DFT results

Within r2SCAN, an O atom (bonded to 1 In and 2 Zn; 3.78 Å from the defect) at interstitial H (charge +1; as a hydroxyl; nearest metals Zn at 2.3 Å, In at 2.6 Å, In at 2.7 Å, In at 2.7 Å and In at 2.8 Å) in amorphous InZnO_x (In/Zn = 2/1) (remark: not checked against measurements; a learned potential made the glass; the structure isn't a minimum in HSE06; without the cell's charged background, about 0.2 eV higher per unit of positive charge; with the core hole its sign may differ) is found to have an initial-state chemical shift of the O 1s binding energy from its mean in the defect-free film of -0.13 eV and an O 1s binding energy shift without final-state effects, relative to the same atom in the absence of the defect of 0.17 eV.
Within r2SCAN, an O atom (bonded to 2 Ga and 1 Zn; 2.78 Å from the defect) at an O vacancy with one H 3.6 Å away (charge -1; as H on metal; the missing O was bonded to 1 Ga and 3 Zn; the metals nearest to the vacant site are Zn at 1.2 Å, Ga at 1.6 Å, Zn at 2.4 Å, Ga at 3.0 Å and Ga at 3.5 Å) in a-InGaZnO (In:Ga:Zn = 1:3:2) (remark: not checked against measurements; a learned potential made the glass; metals trap two of the electrons, and in HSE06 such forms are almost never as stable as charge +1; without the cell's charged background, about 0.2 eV higher per unit of positive charge; with the core hole its sign may differ) is found to have an initial-state chemical shift of the O 1s binding energy from its mean in the defect-free film of -0.50 eV and an O 1s binding energy shift without final-state effects, relative to the same atom in the absence of the defect of -0.54 eV.
An O atom (bonded to 3 Ga and 1 Zn; 2.97 Å from the defect) at an O vacancy (charge 0; the missing O was bonded to 2 Ga; nearest metals Ga at 1.7 Å, Ga at 1.7 Å, Zn at 2.7 Å, Ga at 2.9 Å and Zn at 3.1 Å) in a-InGaZnO (In:Ga:Zn = 1:4:1) was studied in r2SCAN (remark: not checked against measurements; a learned potential made the glass; with the core hole its sign may differ), where its initial-state chemical shift of the O 1s binding energy from its mean in the defect-free film equals 0.54 eV and its O 1s binding energy shift without final-state effects, relative to the same atom in the absence of the defect equals 0.21 eV.
Within r2SCAN, an O atom (bonded to 1 In and 3 Zn; 3.10 Å from the defect) at an O vacancy holding two H (charge +2; as one H on metal and a hydroxyl; the missing O was bonded to 4 Zn; nearest metals Zn at 1.8 Å, Zn at 2.1 Å, Zn at 2.7 Å, Zn at 2.9 Å and Ga at 3.5 Å) in a-InGaZnO (In:Ga:Zn = 1:3:6) (remark: not checked against measurements; a learned potential made the glass; without the cell's charged background, about 0.2 eV higher per unit of positive charge; with the core hole its sign may differ) is found to have an initial-state chemical shift of the O 1s binding energy from its mean in the defect-free film of 0.40 eV and an O 1s binding energy shift without final-state effects, relative to the same atom in the absence of the defect of 0.17 eV.